When Rb$_2$UTaO$_6$ (Fm$\bar{3}$m, no. 225) is calculated with r2SCAN+U, the formation energy is -3.04 eV/atom.
When SrYZn4 (P6/mmm) is calculated with DFT-r2SCAN, the formation energy is -0.38 eV/atom.
When MgIn$_{12}$Bi$_7$ (R$\bar{3}$, no. 148) is calculated with r2SCAN+rVV10, the formation energy is 0.03 eV/atom.
We ran DFT-r2SCAN on La$_6$Pd$_2$N (P2$_1$/c, no. 14) and found that its formation energy is -0.72 eV/atom.
When HfTi5C6 (C2/m) is calculated with DFT-r2SCAN, the formation energy is -0.97 eV/atom.
When CuIn$_2$GeO$_6$ (P1, no. 1) is calculated with r2SCAN+U, the formation energy is -1.65 eV/atom.
We ran r2SCAN+U on BaFe(CO$_3$)$_2$ (P$\bar{1}$, no. 2) and found that its formation energy is -2.06 eV/atom.
We ran DFT-r2SCAN on Fr$_2$Ba$_2$(CO$_3$)$_3$ (I2$_1$3, no. 199) and found that its formation energy is -2.21 eV/atom.